Ni at the Σ5 (310)[001] symmetric tilt grain boundary in fcc Rh, one solute atom per 0.91 nm² | DFT (PBEsol) (remark: the same calculation in r2SCAN missed its lab check) | segregation energy from a substitutional site in bulk Rh (negative if bound) (most stable site): -0.22 eV